Calculated properties

We ran DFT (r2SCAN) on a Zn atom (bonded to 4 O; 2.63 Å from the defect) at an O vacancy holding two H (charge +2; as one H on metal and a hydroxyl; the missing O was bonded to 1 In and 3 Zn; nearest metals Zn at 1.9 Å, Zn at 2.0 Å, In at 2.2 Å, Zn at 2.2 Å and Zn at 2.8 Å) in a-InZnO (In:Zn = 1:2) (remark: such values missed their lab check; a learned potential made the glass; the sign means little, as η is near 1) and found that its ⁶⁷Zn NMR quadrupolar coupling parameter C_Q is -15.7 MHz and its electric field gradient asymmetry parameter is 0.92.
We ran LAK on r²SCAN geometries on a Zn atom (bonded to 4 O; 2.74 Å from the defect) at interstitial H (charge +1; as a hydroxyl; nearest metals In at 2.6 Å, In at 2.6 Å, In at 2.6 Å, Zn at 2.7 Å and Zn at 3.0 Å) in amorphous InGaZnO$_{4}$ generated with a cooling rate of 3 K/ps (remark: such values missed their lab check; a learned potential made the glass) and found that its ⁶⁷Zn NMR quadrupolar coupling parameter C_Q is 19.3 MHz.
When a Zn atom (bonded to 4 O; 3.78 Å from the defect) at an O vacancy (charge 0; the missing O was bonded to 4 Zn; nearest metals Zn at 1.7 Å, Zn at 1.8 Å, Zn at 2.0 Å, Zn at 3.1 Å and Zn at 3.3 Å) in a-GaZnO (Ga:Zn = 1:2) is calculated with LAK on r²SCAN geometries (remark: such values missed their lab check; a learned potential made the glass), the ⁶⁷Zn NMR quadrupolar coupling parameter C_Q is 20.1 MHz.
When a Zn atom (bonded to 3 O at 1.83 to 2.10 Å) in amorphous In-Ga-Zn oxide (In:Ga:Zn = 1:3:6) (defect-free, quenched sample 8) is calculated with r²SCAN with semicore states (remark: such values missed their lab check; a learned potential made the glass; the sign means little, as η is near 1), the ⁶⁷Zn NMR quadrupolar coupling parameter C_Q is 52.6 MHz.
When a Zn atom (bonded to 4 O; 3.97 Å from the defect) at interstitial H (charge +1; as a hydroxyl; nearest metals Ga at 2.5 Å, Zn at 2.6 Å, Ga at 2.7 Å, In at 2.7 Å and In at 2.8 Å) in amorphous In-Ga-Zn-O (In:Ga:Zn = 1:1:2) is calculated with DFT (r2SCAN) (remark: such values missed their lab check; a learned potential made the glass; includes a lasting rearrangement of the glass), the ⁶⁷Zn NMR quadrupolar coupling parameter C_Q is 19.7 MHz and the electric field gradient asymmetry parameter is 0.25.
When a Zn atom (bonded to 4 O; 1.96 Å from the defect) at an O vacancy with one H 3.9 Å away (charge +1; as H on metal; the missing O was bonded to 1 In and 3 Zn; the metals nearest to the vacant site are Zn at 2.0 Å, Zn at 2.1 Å, Zn at 2.4 Å, In at 2.5 Å and In at 3.0 Å) in amorphous In-Ga-Zn-O (In:Ga:Zn = 3:1:1) is calculated with LAK on r²SCAN geometries (remark: such values missed their lab check; a learned potential made the glass), the ⁶⁷Zn NMR quadrupolar coupling parameter C_Q is 28.0 MHz.
We ran HSE06 on r²SCAN geometries on a Zn atom (bonded to 3 O and 1 H; to 4 O without the defect; 1.95 Å from the defect) at an O vacancy holding two H (charge +2; as one H on metal and a hydroxyl; the missing O was bonded to 2 Ga and 1 Zn; nearest metals Ga at 1.8 Å, Zn at 2.2 Å, Ga at 2.9 Å, Zn at 3.1 Å and Ga at 3.2 Å) in a-GaZnO (Ga:Zn = 1:1) (remark: such values missed their lab check; a learned potential made the glass) and found that its ⁶⁷Zn NMR quadrupolar coupling parameter C_Q is 38.1 MHz.
We ran LAK on r²SCAN geometries on a Zn atom (with a share of the trapped electrons; neighbours O at 1.97, 2.04 and 2.36 Å; nearest metal Zn at 2.51 Å; 1.59 Å from the defect) at an O vacancy with one H 2.2 Å away (charge -1; as H on metal; the missing O was bonded to 1 In and 3 Zn; the metals nearest to the vacant site are Zn at 1.6 Å, In at 1.9 Å, Zn at 2.1 Å, Zn at 2.2 Å and Zn at 3.2 Å) in a-InZnO (In:Zn = 1:3) (remark: such values missed their lab check; a learned potential made the glass; the structure isn't a minimum in HSE06; it may ionize in a larger cell; metals trap two of the electrons, and in HSE06 such forms are almost never as stable as charge +1) and found that its ⁶⁷Zn NMR quadrupolar coupling parameter C_Q is 26.8 MHz and its electric field gradient asymmetry parameter is 0.66.
When a Zn atom (neighbours O at 1.95, 1.95, 1.98 and 2.17 Å; nearest metal Zn at 2.86 Å; 2.96 Å from the defect) at interstitial H (charge +1; as a hydroxyl; nearest metals Zn at 2.4 Å, Zn at 2.5 Å, Zn at 2.5 Å, Zn at 2.6 Å and In at 2.7 Å) in a-InZnO (In:Zn = 1:5) is calculated with HSE06 on r²SCAN geometries (remark: such values missed their lab check; a learned potential made the glass), the ⁶⁷Zn NMR quadrupolar coupling parameter C_Q is 16.2 MHz and the electric field gradient asymmetry parameter is 0.57.
When a Zn atom (bonded to 4 O; 3.10 Å from the defect) at an O vacancy holding one H (charge -1; as H on metal; the missing O was bonded to 2 In and 2 Zn; nearest metals Zn at 2.0 Å, In at 2.0 Å, Zn at 2.2 Å, In at 2.4 Å and Zn at 3.1 Å) in amorphous In-Ga-Zn oxide (In:Ga:Zn = 5:1:6) is calculated with DFT (r2SCAN) (remark: such values missed their lab check; a learned potential made the glass; it may ionize in a larger cell; metals trap two of the electrons, and in HSE06 such forms are almost never as stable as charge +1), the ⁶⁷Zn NMR quadrupolar coupling parameter C_Q is 11.1 MHz and the electric field gradient asymmetry parameter is 0.27.
When a Zn atom (bonded to 4 O at 1.91 to 2.12 Å) in a-GaZnO (Ga:Zn = 1:5) (defect-free, quenched sample 4) is calculated with LAK on r²SCAN geometries (remark: such values missed their lab check; a learned potential made the glass), the ⁶⁷Zn NMR quadrupolar coupling parameter C_Q is 23.7 MHz.
We ran LAK on r²SCAN geometries on a Zn atom (bonded to 4 O at 1.90 to 2.09 Å) in amorphous In-Ga-Zn-O (In:Ga:Zn = 2:1:3) (defect-free, quenched sample 5) (remark: such values missed their lab check; a learned potential made the glass) and found that its ⁶⁷Zn NMR quadrupolar coupling parameter C_Q is 25.6 MHz.
When a Zn atom (bonded to 5 O; to 6 O without the defect; 3.68 Å from the defect) at an O vacancy holding two H (charge +2; as one H on metal and a hydroxyl; the missing O was bonded to 1 In and 2 Zn; nearest metals Zn at 1.9 Å, Zn at 2.0 Å, In at 2.1 Å, In at 3.3 Å and Ga at 3.4 Å) in amorphous In-Ga-Zn-O (In:Ga:Zn = 3:1:2) is calculated with LAK on r²SCAN geometries (remark: such values missed their lab check; a learned potential made the glass), the ⁶⁷Zn NMR quadrupolar coupling parameter C_Q is 15.4 MHz.
When a Zn atom (bonded to 4 O; 2.68 Å from the defect) at interstitial H (charge -1; as H on metal; nearest metals In at 1.7 Å, Zn at 2.7 Å, Zn at 2.9 Å, Ga at 3.3 Å and Ga at 3.8 Å) in amorphous In-Ga-Zn-O (In:Ga:Zn = 2:3:1) is calculated with HSE06 on r²SCAN geometries (remark: such values missed their lab check; a learned potential made the glass; usually not the lowest form at this charge; includes a lasting rearrangement of the glass), the ⁶⁷Zn NMR quadrupolar coupling parameter C_Q is -17.4 MHz.
We ran HSE06 on r²SCAN geometries on a Zn atom (bonded to 4 O; 2.35 Å from the defect) at an O vacancy (charge +2; the missing O was bonded to 2 In and 2 Zn; nearest metals In at 2.1 Å, In at 2.2 Å, Zn at 2.4 Å, Zn at 2.7 Å and Zn at 3.3 Å) in amorphous In-Zn oxide (In:Zn = 1:1) (remark: such values missed their lab check; a learned potential made the glass) and found that its ⁶⁷Zn NMR quadrupolar coupling parameter C_Q is -21.3 MHz.
We ran HSE06 on r²SCAN geometries on a Zn atom (bonded to 4 O; 3.57 Å from the defect) at interstitial H (charge +1; as a hydroxyl; nearest metals Ga at 2.4 Å, Zn at 2.4 Å, Ga at 2.6 Å, Ga at 3.1 Å and Ga at 3.3 Å) in a-GaZnO (Ga:Zn = 2:1) (remark: such values missed their lab check; a learned potential made the glass) and found that its ⁶⁷Zn NMR quadrupolar coupling parameter C_Q is -29.4 MHz.